Calculated properties

formula & space group & case & functional & strain energy [meV per atom] & ⟨σ_∥⟩ (tension positive) [GPa] \\
\hline
scheelite-type HfSiO₄ & No. 88 & +2.4% biaxial strain in the (110) plane & MACE-MPA-0 (machine-learned potential) & 12.92 & 8.370 \\